Calculated properties

## Σ97 (940)[001] symmetric tilt grain boundary in fcc Al
r²SCAN results
remark: not checked against measurements
work of separation: 1.64 J/m²

## hexagonal Pd2Si(10-11) (P-62m), outer planes as cut: Pd/Pd/Si/PdSi at depths of 0.0/0.5/0.7/1.2 Å
RPBE//rev-vdW-DF2 results
remark: not checked against measurements
surface energy (at mid-range chemical potentials): 1.19 J/m²

## a single Ru adatom on Zn(0001)
RPBE results
remark: the same calculation in r2SCAN+rVV10 missed its lab check on metal adatoms; the adatom is partly embedded, or the surface buckles under it
adsorption energy from the free atom (negative if bound): -3.750 eV

## CF3COOH adsorbed on amorphous SiO2 with 2.1 OSiMe3 and 2.1 OH per nm², coverage 0.69 per nm², intact
r2SCAN+rVV10 results
remark: one small patch, and a learned potential made the glass; the surface is metastable, as it has a lower form; at best metastable, as a reacted form is lower in r2SCAN+rVV10
deformation energy of the surface: 0.19 eV
deformation energy of the adsorbate: 0.03 eV
interaction energy of the deformed adsorbate and surface: -1.05 eV
nonlocal dispersion term of the adsorption energy: -0.33 eV

## molybdenum-doped monoclinic HfO2, S.G. P21/c, cation-site fractions 12.5% Mo and 6.25% compensating vacancies, stress-free, one quasi-random Hf26Mo4O64 cell
r²SCAN results
remark: not checked against measurements
energy relative to the polar Pca21 phase: -58.4 meV per formula unit

## single Co atom inserted into an amorphous SiCN:H network with 39 at.% H, mean over cells' lowest sites
DD-PBE0 on r2SCAN geometries results
remark: not checked against measurements; the glass is a bond-switching model; this method may prefer other sites; charge or spin leaves the guest in some cells; an electronic state is unsure; inside a band
transition level above valence band (+3/+2): -0.53 eV

## gaseous GeHF, name: fluorogermylene
ωB97X-D3(BJ) results
Ge-H distance: 1.601 Å
Ge-F distance: 1.760 Å
F-Ge-H angle: 94 degrees

## TiF4 adsorbed on a bare anatase TiO2(101) slab, coverage 0.86 per nm², intact
rev-vdW-DF2//r2SCAN+rVV10 results
remark: not checked against measurements
adsorption energy (negative if bound): -1.14 eV

## perovskite SrTiO3 with 1 Ba for Sr in 4 formula units, stress-free, space group Pm, pseudocubic axes a ≤ b ≤ c
PBEsol results
remark: not checked against measurements; a lower form of the perovskite cell exists; omits the quantum motion that keeps real SrTiO3 non-polar; includes local shifts around the defects
mean polar displacement of Ti along a: 0.043 Å
mean polar displacement of Ti along b: 0.071 Å
mean polar displacement of Ti along c: 0.071 Å

## cyclo[CCHCHCHCH] adsorbed on Si-terminated C54-TiSi2(111) precovered with 8.8 Si per nm², 1.36 nm² cell
optB88-vdW//rev-vdW-DF2 results
remark: the same calculation in rev-vdW-DF2 missed its lab check on clean surfaces; the surface itself rearranges
change in adsorption energy from the clean surface (positive if weaker): 0.24 eV

## C (Fd-3m), Be on C's site, with the pure elements as reservoirs
rev-vdW-DF2 with HSE06 band edges results
remark: an unsure finite-size correction; not checked against measurements
formation energy with Fermi level in mid gap: 3.52 eV
most stable charge with Fermi level in mid gap: -2 e

## dicobalt hexacarbonyl tert-butylacetylene adsorbed on bare W(110), coverage 0.67 per nm², intact
vdW-DF2 results
remark: the same calculation in r2SCAN+rVV10 missed its lab check; partly dissociated, with a bond stretched by over 18%
adsorption energy (negative if bound): -3.70 eV

## gaseous SiH3(OtBu), name: (tert-butoxy)silane
ωB97M-V//ωB97X-D3(BJ) results
remark: not checked against measurements
vertical ionization energy: 10.10 eV
adiabatic ionization energy: 9.48 eV

## HCl adsorbed on bare rutile SnO2(110), coverage 0.78 per nm², reacted: split into Cl (on Sn) and H (on O), 1 Cl-H bond opened
r2SCAN+rVV10 results
remark: not checked against measurements; depends on the slab's thickness
reactive adsorption energy from the gas (negative if exothermic): -2.47 eV

## surface step NiCl* + H* → Ni* + HCl* on the Ni(111) surface
optB88-vdW//rev-vdW-DF2 results
remark: this method puts whole depositions too far uphill
reaction energy (each species adsorbed separately): 1.67 eV

## beta-Si3N4 (P6_3/m), Pt_Si defect, net spin 1 μB at charge -1 and 0 μB at charge -2
HISS results
remark: the spin is unsure; this method missed its lab check
transition level above valence band (-1/-2): 3.73 eV
transition level below conduction band (-1/-2): 2.90 eV

## Mn/Ir(111) (single adatom)
transition-state theory on r2SCAN+rVV10 results
remark: this method missed its lab check on barriers
rate per path of hopping in the easiest direction (25 °C): 2.2e+09 s⁻¹
rate per path of hopping in the easiest direction (100 °C): 9.1e+09 s⁻¹
rate per path of hopping in the easiest direction (250 °C): 4.5e+10 s⁻¹
rate per path of hopping in the easiest direction (400 °C): 1.1e+11 s⁻¹

## hcp Co, Re_Co defect
RPBE results
remark: this method missed its lab check
change in formation energy at a hydrostatic volume change of -1.5%: 52 meV
change in formation energy at a hydrostatic volume change of +1.5%: -49 meV
change in formation energy at -2% biaxial strain in the (001) plane: 151 meV
change in formation energy at +2% biaxial strain in the (001) plane: -128 meV
change in formation energy at -1% strain under uniaxial stress along [100]: 21 meV
change in formation energy at +1% strain under uniaxial stress along [100]: -18 meV

## chlorine adatom on bare amorphous Al2O3, coverage 0.90 per nm²
r2SCAN+rVV10 results
remark: one small patch, and a learned potential made the glass
shortest bond from adsorbate Cl to surface Al: 2.15 Å

## gas-phase dissociative ionization e⁻ + Ge(OH)(OtBu) → Ge(OH) + OtBu⁺ (rearranged) + 2 e⁻
ωB97M-V//ωB97X-D3(BJ) results
remark: not checked against measurements
thermochemical threshold energy at 0 K: 9.84 eV

## amorphous 1:2:1 indium-gallium-zinc oxide, O atom (bonded to 1 In and 2 Ga; 2.67 Å from the defect) at an O vacancy holding one H (charge -1; as H on metal; the missing O was bonded to 1 In, 2 Ga and 1 Zn; nearest metals Ga at 1.6 Å, In at 1.8 Å, Ga at 2.1 Å, Zn at 2.6 Å and Zn at 3.6 Å)
r²SCAN results
remark: not checked against measurements; a learned potential made the glass; metals trap two of the electrons, and in HSE06 such forms are almost never as stable as charge +1; without the cell's charged background, about 0.2 eV higher per unit of positive charge; with the core hole its sign may differ
initial-state O 1s binding-energy shift (relative to its element's mean in the defect-free film): 0.15 eV
initial-state O 1s binding-energy shift (relative to the same atom without the defect): -0.17 eV

## a-InZnO (In:Zn = 5:1), Zn atom (bonded to 4 O; 2.63 Å from the defect) at interstitial H (charge +1; as a hydroxyl; nearest metals Zn at 2.6 Å, In at 2.7 Å, Zn at 2.8 Å, In at 2.9 Å and In at 3.2 Å)
r²SCAN results
remark: such values missed their lab check; a learned potential made the glass
quadrupole coupling C_Q of ⁶⁷Zn: -16.1 MHz
field-gradient asymmetry η: 0.58

## gas-phase reaction TaH3Cp2 → TaHCp2 + H2
r2SCAN-D4//PBE0-D3(BJ) results
remark: not checked against measurements
reaction enthalpy at 298 K: 127.3 kJ/mol

## clean W(110) vs. a-Si3N4 bearing 4.3 NH2/nm² and 4.3 NH/nm², initial uptake of tetrakis(dimethylamido)hafnium after the inhibitor (dimethylamino)trimethylsilane (100 Pa; a layer with a one-molecule gap in each cell wherever it stays), precursor at 10 Pa
transition-state theory on rev-vdW-DF2//r2SCAN+rVV10 (no better than guessing on published processes) results
remark: this method missed its lab check on sticking probabilities; first steps on ideal surfaces, not a film's selectivity; one patch of a glass that a learned potential made; the slab has a lower form; this approach missed its lab check on selectivity; uptake on W(110) may be too high
log10 of the uptake rate on W(110) over that on Si3N4 (150 °C): 3.5
log10 of the uptake rate on W(110) over that on Si3N4 (250 °C): 4.9
log10 of the uptake rate on W(110) over that on Si3N4 (350 °C): 5.8

## gaseous MoF2(OH), name: difluoro(hydroxo)molybdenum
ωB97M-V without VV10//ωB97X-D3(BJ) results
remark: not checked against measurements
mean static electronic polarizability: 6.25 Å³

## clean (001) surface of germanium with 2×1 periodicity, reaction Ge2H6(g) → GeH3* + GeH3* (dissociative adsorption; the two halves go to facing atoms of two dimer rows) at whichever two nearby dimer atoms give the lowest path (bare Ge and bare Ge), 2.56 nm² cell
HSE06-D3(BJ)//r2SCAN+rVV10 results
remark: not checked against measurements
adsorption energy before reaction (negative if bound): -0.79 eV
reaction energy (from the separated reactants to the product): -1.68 eV
reaction energy (from the separated reactants to the product, at the best site found): -2.14 eV

## gaseous WCl4
ωB97M-V//PBE0-D3(BJ) results
energy of the broken-symmetry singlet relative to the triplet: 29.8 kJ/mol

## the gas-phase dissociation C2H3F⁺ → C2H3 + F⁺, parent molecule: fluoroethylene
ωB97M-V//ωB97X-D3(BJ) results
remark: not checked against measurements
dissociation energy at 0 K: 12.70 eV

## La-substituted Si site in an a-SiO2 stack with Ru(0001) electrodes on both sides and 1.1 more O per square nanometre, 2.8 Å from the electrode's outer plane at interface 1, at a site bonded to 4 O, 10.5×10¹³ per cm²
HSE06 results
remark: one site in one model; includes another atom's leaving its site; run without spin
number of Bader electrons that the electrode gains from the defect: -0.28
Bader charge of the La atom: 2.17 e

## a free-standing (111) film of 5 cation layers cut from polar orthorhombic (Pca21) HfO2, polar axis c, with 4 HF taken up on each face per 45 Å² cell
one-shot HSE06 on r2SCAN+rVV10 orbitals and geometries results
remark: not checked against measurements; some molecules are loosely bound and turn easily; sensitive to the arrangement of H; the k-mesh can miss a band edge
electron affinity (from the bulk band edge, polarization's positive face): 0.94 eV
electron affinity (from the bulk band edge, polarization's negative face): 3.57 eV

## Si dangling-bond defect of the N_2O≡Si type near the interface of Si4O5N2 on Si(001), 4.1 Å into the amorphous Si4O5N2 from interface 1, total charge 0, reaction: Si-H + HF → Si-F + H2
HISS + transition-state theory with a kT/h prefactor results
remark: one path at one site in one model; an end point may not be fully relaxed; more than one step, with one saddle converged; not checked against measurements
log10 of the zero-point-corrected forward rate per second (at 125 °C): -0.7
log10 of the zero-point-corrected forward rate per second (at 400 °C): 5.1

## non-crystalline InGaZnO4, O atom (bonded to 2 In and 1 Ga at 1.84 to 2.12 Å), defect-free, quenched sample 6
r²SCAN results
remark: such values missed their lab check; a learned potential made the glass
quadrupole coupling C_Q of ¹⁷O: 4.23 MHz
field-gradient asymmetry η: 0.24